Calculated properties

When a slab model of the (110) surface of Al2SbBi (about 9 Å thick, with P for the outermost Bi) is calculated with DFT (r2SCAN), the ionization potential is 5.06 eV.
We ran optPBE-vdW on monoclinic ordered Hg0.2Zn0.8S0.6Te0.4 (0 1 0) (Cm, no. 8) (6.1 Å film) and found that its ionization potential is 5.74 eV.
We ran hybrid DFT (HSE06) on the (010) surface of NaLiTe (Pnma) (4.6 Å film) and found that its ionization potential is 4.76 eV.
When tetragonal BaGeAs2 (1 1 0) (I-42d, no. 122) (10.5 Å film) is calculated with hybrid DFT (HSE06), the ionization potential is 4.32 eV.
When a freestanding sheet of monoclinic NiC4N2H8O4 (C2/m, no. 12) (1 layer) is calculated with rVV10, the ionization potential is 5.08 eV.
When a freestanding sheet of monoclinic Mo3Re2S10 (Cm, no. 8) (2 layers) is calculated with BEEF-vdW, the ionization potential is 4.69 eV.
When rhombohedral MgCu2Se2 (11-20) (R-3m, no. 166) (11.7 Å film) is calculated with r2SCAN+D3(BJ)-ATM, the ionization potential is 4.95 eV.
When tetragonal K2CdGeO4 (1 0 0) (I-4, no. 82) (14.7 Å film) is calculated with r2SCAN+D3(BJ)-ATM, the ionization potential is 5.89 eV.
When monoclinic Rb2AuCuTe2 (1 0 0) (C2/m, no. 12) (8.0 Å film) is calculated with DFT (r2SCAN), the ionization potential is 3.59 eV.
We ran r2SCAN+D3(BJ)-ATM on cubic KSrRhH6 (1 1 0) (F-43m, no. 216) (5.4 Å film) and found that its ionization potential is 5.03 eV.
When the (001) surface of BeTl2GeTe4 (I-42m) (13.1 Å film) is calculated with DFT (r2SCAN), the ionization potential is 4.93 eV.
We ran DFT (PBEsol) on monoclinic Ag2Cr2SnS6 (0 1 0) (C2/m, no. 12) (10.7 Å film) and found that its ionization potential is 5.18 eV.